Calculated properties

Within r2SCAN+D3(BJ), monoclinic benzene (C₆H₆) in No. 14 is found to have an electron effective mass m* of 1.42 m0.